[HSE06 on r2SCAN geometries] a-InGaO (In:Ga = 2:1), O atom (bonded to 2 In and 1 Ga; 3.75 Å from the defect) at interstitial H (charge +1; as a hydroxyl; nearest metals Ga at 2.2 Å, Ga at 2.5 Å, In at 2.7 Å, In at 2.8 Å and Ga at 2.8 Å) (remark: such values missed their lab check; a learned potential made the glass): ¹⁷O quadrupolar coupling constant C_Q = 5.33 MHz
[r2SCAN with semicore states] amorphous Ga-Zn oxide (Ga:Zn = 1:5), O atom (bonded to 4 Zn at 1.96 to 2.09 Å), defect-free, quenched sample 7 (remark: such values missed their lab check; a learned potential made the glass): ¹⁷O quadrupolar coupling constant C_Q = -1.62 MHz
[DFT-r2SCAN] amorphous In-Ga-Zn oxide (In:Ga:Zn = 1:3:2), O atom (bonded to 1 In, 1 Ga and 2 Zn; 3.59 Å from the defect) at interstitial H (charge -1; as a hydroxyl; nearest metals Zn at 2.4 Å, Ga at 2.4 Å, In at 2.7 Å, Zn at 2.8 Å and Zn at 2.8 Å) (remark: such values missed their lab check; a learned potential made the glass; metals trap two of the electrons, and in HSE06 such forms are almost never as stable as charge +1): ¹⁷O quadrupolar coupling constant C_Q = -2.83 MHz, asymmetry η_Q of the quadrupole coupling tensor = 0.67
[LAK on r2SCAN geometries] amorphous 1:1:2 indium-gallium-zinc oxide, O atom (bonded to 2 In, 1 Ga and 1 Zn; 3.30 Å from the defect) at an O vacancy holding one H (charge +1; as H on metal; the missing O was bonded to 1 In and 2 Zn; nearest metals Zn at 1.9 Å, Zn at 1.9 Å, In at 2.8 Å, Ga at 3.2 Å and Ga at 3.4 Å) (remark: such values missed their lab check; a learned potential made the glass): ¹⁷O quadrupolar coupling constant C_Q = -2.35 MHz
[LAK on r2SCAN geometries] non-crystalline InGaZnO4 formed by cooling at 3 kelvin per picosecond, O atom (bonded to 1 In, 2 Ga and 1 Zn; to 1 In, 1 Ga and 1 Zn without the defect; 3.62 Å from the defect) at an O vacancy holding one H (charge -1; as H on metal; the missing O was bonded to 1 In, 1 Ga and 2 Zn; nearest metals Zn at 1.3 Å, Ga at 1.9 Å, Zn at 1.9 Å, In at 2.6 Å and Ga at 3.2 Å) (remark: such values missed their lab check; a learned potential made the glass; it may ionize in a larger cell; metals trap two of the electrons, and in HSE06 such forms are almost never as stable as charge +1): ¹⁷O quadrupolar coupling constant C_Q = -2.49 MHz
[HSE06 on r2SCAN geometries] a-InGaO (In:Ga = 1:2), O atom (bonded to 1 In and 2 Ga; 3.28 Å from the defect) at an O vacancy holding one H (charge +1; as H on metal; the missing O was bonded to 3 In and 1 Ga; nearest metals Ga at 1.9 Å, In at 2.1 Å, In at 2.3 Å, In at 2.7 Å and In at 3.6 Å) (remark: such values missed their lab check; a learned potential made the glass): ¹⁷O quadrupolar coupling constant C_Q = 4.44 MHz
[HSE06 on r2SCAN geometries] amorphous 1:2:1 indium-gallium-zinc oxide, O atom (bonded to 1 In and 2 Ga; 2.45 Å from the defect) at an O vacancy (charge 0; the missing O was bonded to 1 In and 2 Ga; nearest metals Ga at 1.6 Å, In at 1.9 Å, Ga at 2.4 Å, Zn at 2.8 Å and In at 3.6 Å) (remark: such values missed their lab check; a learned potential made the glass): ¹⁷O quadrupolar coupling constant C_Q = 6.66 MHz
[DFT-r2SCAN] amorphous In-Zn oxide (In:Zn = 2:1), O atom (bonded to 3 In and 1 Zn; 2.80 Å from the defect) at an O vacancy (charge +2; the missing O was bonded to 3 In; nearest metals In at 2.0 Å, In at 2.5 Å, In at 3.4 Å, In at 3.5 Å and In at 3.7 Å) (remark: such values missed their lab check; a learned potential made the glass): ¹⁷O quadrupolar coupling constant C_Q = 2.58 MHz, asymmetry η_Q of the quadrupole coupling tensor = 0.76
[HSE06 on r2SCAN geometries] amorphous 2:3:1 indium-gallium-zinc oxide, O atom (bonded to 2 In, 1 Ga and 1 Zn; to 2 In and 1 Zn without the defect; 3.14 Å from the defect) at an O vacancy (charge +2; the missing O was bonded to 3 In; nearest metals In at 2.2 Å, In at 2.4 Å, In at 2.7 Å, Ga at 2.8 Å and Zn at 3.3 Å) (remark: such values missed their lab check; a learned potential made the glass; the sign means little, as η is near 1): ¹⁷O quadrupolar coupling constant C_Q = -3.05 MHz
[LAK on r2SCAN geometries] amorphous 5:1:6 indium-gallium-zinc oxide, O atom (bonded to 1 In and 3 Zn at 1.94 to 2.14 Å), pristine, quenched model 6 (remark: such values missed their lab check; a learned potential made the glass; the sign means little, as η is near 1): ¹⁷O quadrupolar coupling constant C_Q = 1.22 MHz
[r2SCAN with semicore states] a-GaZnO (Ga:Zn = 1:2), O atom (bonded to 2 Ga and 1 Zn at 1.81 to 2.08 Å), pristine, quenched model 7 (remark: such values missed their lab check; a learned potential made the glass; the sign means little, as η is near 1): ¹⁷O quadrupolar coupling constant C_Q = -4.83 MHz
[LAK on r2SCAN geometries] a-InGaO (In:Ga = 1:5), O atom (bonded to 1 In and 2 Ga at 1.82 to 2.21 Å) (the 3rd highest in coupling of 3 such), pristine, quenched model 6 (remark: such values missed their lab check; a learned potential made the glass): ¹⁷O quadrupolar coupling constant C_Q = 4.01 MHz
[HSE06 on r2SCAN geometries] amorphous 2:1:3 indium-gallium-zinc oxide, O atom (bonded to 1 In, 1 Ga and 1 Zn; 2.69 Å from the defect) at an O vacancy with one H 2.2 Å away (charge -1; as H on metal; the missing O was bonded to 1 Ga and 2 Zn; the metals nearest to the vacant site are In at 1.6 Å, In at 1.8 Å, Ga at 2.5 Å, Zn at 2.6 Å and Zn at 3.2 Å) (remark: such values missed their lab check; a learned potential made the glass; the structure isn't a minimum in HSE06; metals trap two of the electrons, and in HSE06 such forms are almost never as stable as charge +1; includes a lasting rearrangement of the glass): ¹⁷O quadrupolar coupling constant C_Q = 3.78 MHz
[DFT-r2SCAN] a-InZnO (In:Zn = 5:1), O atom (bonded to 4 In; 3.97 Å from the defect) at interstitial H (charge +1; as a hydroxyl; nearest metals In at 2.6 Å, In at 2.6 Å, In at 2.6 Å, In at 2.8 Å and In at 3.4 Å) (remark: such values missed their lab check; a learned potential made the glass): ¹⁷O quadrupolar coupling constant C_Q = 1.53 MHz, asymmetry η_Q of the quadrupole coupling tensor = 0.39
[HSE06 on r2SCAN geometries] a-GaZnO (Ga:Zn = 5:1), O atom (bonded to 2 Ga and 1 Zn; 3.98 Å from the defect) at an O vacancy (charge 0; the missing O was bonded to 3 Ga; nearest metals Ga at 1.5 Å, Ga at 1.6 Å, Ga at 2.2 Å, Ga at 3.1 Å and Zn at 3.5 Å) (remark: such values missed their lab check; a learned potential made the glass; the sign means little, as η is near 1): ¹⁷O quadrupolar coupling constant C_Q = 4.57 MHz
[LAK on r2SCAN geometries] a-GaZnO (Ga:Zn = 1:1), O atom (bonded to 1 Ga and 3 Zn; 2.73 Å from the defect) (the higher in coupling of 2 such) at an O vacancy (charge +2; the missing O was bonded to 2 Ga and 2 Zn; nearest metals Ga at 1.8 Å, Ga at 2.0 Å, Zn at 2.1 Å, Zn at 2.6 Å and Zn at 3.4 Å) (remark: such values missed their lab check; a learned potential made the glass): ¹⁷O quadrupolar coupling constant C_Q = -2.39 MHz
[DFT-r2SCAN] amorphous 3:1:1 indium-gallium-zinc oxide, O atom (bonded to 4 In; 3.22 Å from the defect) at interstitial H (charge -1; as a hydroxyl; nearest metals Zn at 2.5 Å, Ga at 2.7 Å, In at 2.7 Å, Zn at 2.7 Å and In at 2.9 Å) (remark: such values missed their lab check; a learned potential made the glass; it may ionize in a larger cell; metals trap two of the electrons, and in HSE06 such forms are almost never as stable as charge +1): ¹⁷O quadrupolar coupling constant C_Q = 2.09 MHz, asymmetry η_Q of the quadrupole coupling tensor = 0.56
[LAK on r2SCAN geometries] amorphous 3:2:1 indium-gallium-zinc oxide, O atom (bonded to 2 In, 1 Ga and 1 Zn; 3.93 Å from the defect) at an O vacancy holding one H (charge +1; as H on metal; the missing O was bonded to 1 In, 1 Ga and 2 Zn; nearest metals In at 2.0 Å, Zn at 2.1 Å, Zn at 2.3 Å, Ga at 2.5 Å and In at 3.6 Å) (remark: such values missed their lab check; a learned potential made the glass; includes a lasting rearrangement of the glass): ¹⁷O quadrupolar coupling constant C_Q = -2.57 MHz
[LAK on r2SCAN geometries] amorphous 1:4:1 indium-gallium-zinc oxide, O atom (bonded to 2 Ga and 1 Zn; 2.88 Å from the defect) at an O vacancy with one H 2.5 Å away (charge +1; as H on metal; the missing O was bonded to 3 Ga; the metals nearest to the vacant site are Ga at 1.8 Å, Ga at 2.2 Å, Ga at 2.3 Å, Zn at 2.8 Å and Ga at 3.1 Å) (remark: such values missed their lab check; a learned potential made the glass): ¹⁷O quadrupolar coupling constant C_Q = 5.25 MHz
[DFT-r2SCAN] a-InZnO (In:Zn = 1:5), O atom (bonded to 4 Zn; 2.97 Å from the defect) (the higher in coupling of 2 such) at an O vacancy holding one H (charge +1; as H on metal; the missing O was bonded to 4 Zn; nearest metals Zn at 1.9 Å, Zn at 2.0 Å, Zn at 2.0 Å, Zn at 2.6 Å and In at 3.0 Å) (remark: such values missed their lab check; a learned potential made the glass): ¹⁷O quadrupolar coupling constant C_Q = 1.27 MHz, asymmetry η_Q of the quadrupole coupling tensor = 0.64
[DFT-r2SCAN] a-GaZnO (Ga:Zn = 2:1), O atom (bonded to 3 Ga; 3.72 Å from the defect) at an O vacancy holding one H (charge +1; as H on metal; the missing O was bonded to 2 Ga and 2 Zn; nearest metals Ga at 1.7 Å, Ga at 2.2 Å, Zn at 2.5 Å, Zn at 2.5 Å and Zn at 2.9 Å) (remark: such values missed their lab check; a learned potential made the glass): ¹⁷O quadrupolar coupling constant C_Q = 5.53 MHz, asymmetry η_Q of the quadrupole coupling tensor = 0.21
[HSE06 on r2SCAN geometries] amorphous 5:1:3 indium-gallium-zinc oxide, O atom (bonded to 1 In, 1 Ga and 2 Zn; 2.57 Å from the defect) at an O vacancy holding one H (charge -1; as H on metal; the missing O was bonded to 2 In and 2 Zn; nearest metals In at 1.7 Å, In at 2.0 Å, Zn at 2.3 Å, Zn at 2.9 Å and Ga at 3.6 Å) (remark: such values missed their lab check; a learned potential made the glass; it may ionize in a larger cell; metals trap two of the electrons, and in HSE06 such forms are almost never as stable as charge +1): ¹⁷O quadrupolar coupling constant C_Q = -1.50 MHz
[LAK on r2SCAN geometries] a-InGaO (In:Ga = 1:1), O atom (bonded to 1 In and 3 Ga; 3.93 Å from the defect) at interstitial H (charge +1; as a hydroxyl; nearest metals Ga at 2.5 Å, In at 2.6 Å, Ga at 2.6 Å, Ga at 2.7 Å and In at 2.8 Å) (remark: such values missed their lab check; a learned potential made the glass; includes a lasting rearrangement of the glass): ¹⁷O quadrupolar coupling constant C_Q = 2.79 MHz
[HSE06 on r2SCAN geometries] a-Ga2O3, O atom (of a hydroxyl; neighbours Ga at 1.96 Å (which has 5 O), Ga at 1.97 Å (6 O), Ga at 2.33 Å (5 O); H at 0.966 Å; 0.97 Å from the defect) at interstitial H (charge -1; as a hydroxyl; nearest metals Ga at 2.5 Å, Ga at 2.6 Å, Ga at 2.9 Å, Ga at 3.2 Å and Ga at 3.2 Å) (remark: such values missed their lab check; a learned potential made the glass; it may ionize in a larger cell; metals trap two of the electrons): ¹⁷O quadrupolar coupling constant C_Q = -7.05 MHz, asymmetry η_Q of the quadrupole coupling tensor = 0.69
[HSE06 on r2SCAN geometries] amorphous 1:3:6 indium-gallium-zinc oxide, O atom (bonded to 1 Ga and 3 Zn; 3.04 Å from the defect) at an O vacancy with one H 2.5 Å away (charge -1; as H on metal; the missing O was bonded to 1 Ga and 2 Zn; the metals nearest to the vacant site are Zn at 1.3 Å, Ga at 1.7 Å, Ga at 2.8 Å, Zn at 2.9 Å and Zn at 3.4 Å) (remark: such values missed their lab check; a learned potential made the glass; metals trap two of the electrons, and in HSE06 such forms are almost never as stable as charge +1; the sign means little, as η is near 1): ¹⁷O quadrupolar coupling constant C_Q = 3.04 MHz
[r2SCAN with semicore states] a-In2O3, O atom (bonded to 3 In at 2.06 to 2.22 Å), pristine, quenched model 7 (remark: such values missed their lab check; a learned potential made the glass): ¹⁷O quadrupolar coupling constant C_Q = -1.47 MHz
[LAK on r2SCAN geometries] a-InZnO (In:Zn = 1:2), O atom (bonded to 2 In and 2 Zn at 1.99 to 2.26 Å), pristine, quenched model 5 (remark: such values missed their lab check; a learned potential made the glass): ¹⁷O quadrupolar coupling constant C_Q = -1.50 MHz
[DFT-r2SCAN] a-InZnO (In:Zn = 1:3), O atom (of a hydroxyl; neighbours Zn at 2.03 Å (which has 5 O), Zn at 2.19 Å (3 O), Zn at 2.19 Å (5 O); H at 0.977 Å; 0.98 Å from the defect) at interstitial H (charge -1; as a hydroxyl; nearest metals Zn at 2.5 Å, Zn at 2.6 Å, Zn at 2.7 Å, Zn at 2.7 Å and Zn at 2.8 Å) (remark: such values missed their lab check; a learned potential made the glass; it may ionize in a larger cell; metals trap two of the electrons, and in HSE06 such forms are almost never as stable as charge +1; includes a lasting rearrangement of the glass): ¹⁷O quadrupolar coupling constant C_Q = -5.50 MHz, asymmetry η_Q of the quadrupole coupling tensor = 0.61
[HSE06 on r2SCAN geometries] amorphous 2:1:2 indium-gallium-zinc oxide, O atom (bonded to 1 Ga and 3 Zn; 2.77 Å from the defect) at an O vacancy holding one H (charge -1; as H on metal; the missing O was bonded to 1 In, 1 Ga and 1 Zn; nearest metals Ga at 1.8 Å, Zn at 1.9 Å, Zn at 2.5 Å, In at 2.7 Å and Ga at 3.6 Å) (remark: such values missed their lab check; a learned potential made the glass; it may ionize in a larger cell; metals trap two of the electrons, and in HSE06 such forms are almost never as stable as charge +1): ¹⁷O quadrupolar coupling constant C_Q = -3.70 MHz
[HSE06 on r2SCAN geometries] amorphous 10:1:1 indium-gallium-zinc oxide, O atom (bonded to 3 In and 1 Zn; 3.33 Å from the defect) at an O vacancy holding two H (charge +2; as one H on metal and a hydroxyl; the missing O was bonded to 3 In and 1 Ga; nearest metals Ga at 1.8 Å, In at 2.2 Å, In at 2.5 Å, In at 2.8 Å and In at 3.6 Å) (remark: such values missed their lab check; a learned potential made the glass; includes a lasting rearrangement of the glass): ¹⁷O quadrupolar coupling constant C_Q = 1.93 MHz